Simulation summary

formula	space group	theory	result
hexagonal N2WZn	P6_3/mmc, #194	DFT (r2SCAN)	ρ_calc 11.71 g/cc; energy above the lowest-energy combination of other phases 35 meV atom⁻¹; crystal binding energy relative to isolated atoms 5.17 eV/atom
tetragonal FeO6SbTi	P4_2nm, #102	r2SCAN+U	ρ_calc 5.44 g/cc; energy above the lowest-energy combination of other phases 6 meV atom⁻¹
monoclinic Cd2OTi4	C2/m, #12	DFT (r2SCAN)	ρ_calc 6.37 g/cc; energy above the lowest-energy combination of other phases 97 meV atom⁻¹; crystal binding energy relative to isolated atoms 4.18 eV/atom; density of states at the Fermi level 0.62 per eV per atom
rhombohedral KLaTe2	R-3m, #166	DFT (r2SCAN)	ρ_calc 4.58 g/cc; energy above the lowest-energy combination of other phases -110 meV atom⁻¹; crystal binding energy relative to isolated atoms 4.10 eV/atom
orthorhombic BaSr	Cmmm, #65	DFT (r2SCAN)	ρ_calc 3.03 g/cc; energy above the lowest-energy combination of other phases 3 meV atom⁻¹; crystal binding energy relative to isolated atoms 1.93 eV/atom; density of states at the Fermi level 0.67 per eV per atom
tetragonal GaYZn3	I4mm, #107	DFT (r2SCAN)	ρ_calc 6.62 g/cc; energy above the lowest-energy combination of other phases 4 meV atom⁻¹; crystal binding energy relative to isolated atoms 2.74 eV/atom; density of states at the Fermi level 0.33 per eV per atom
monoclinic C3Sc2W2	C2/m, #12	DFT (r2SCAN)	ρ_calc 9.05 g/cc; energy above the lowest-energy combination of other phases -29 meV atom⁻¹; crystal binding energy relative to isolated atoms 7.20 eV/atom; density of states at the Fermi level 0.27 per eV per atom
tetragonal sodium zinc antimonide	P4/nmm, #129	DFT (r2SCAN)	ρ_calc 4.81 g/cc; energy above the lowest-energy combination of other phases 8 meV atom⁻¹; crystal binding energy relative to isolated atoms 2.10 eV/atom; density of states at the Fermi level 0.08 per eV per atom
tetragonal FeNb4Si	P4/mcc, #124	DFT (r2SCAN)	ρ_calc 7.79 g/cc; energy above the lowest-energy combination of other phases 79 meV atom⁻¹; crystal binding energy relative to isolated atoms 6.10 eV/atom; density of states at the Fermi level 0.91 per eV per atom
triclinic Fe2Mo3NaO12	P-1, #2	r2SCAN+U	ρ_calc 3.89 g/cc; energy above the lowest-energy combination of other phases 5 meV atom⁻¹
orthorhombic KO6TaW	Ima2, #46	DFT (r2SCAN)	ρ_calc 5.88 g/cc; energy above the lowest-energy combination of other phases -10 meV atom⁻¹; crystal binding energy relative to isolated atoms 6.45 eV/atom
monoclinic AsCd2P3Si2	C2, #5	DFT (r2SCAN)	ρ_calc 4.26 g/cc; energy above the lowest-energy combination of other phases 3 meV atom⁻¹; crystal binding energy relative to isolated atoms 3.33 eV/atom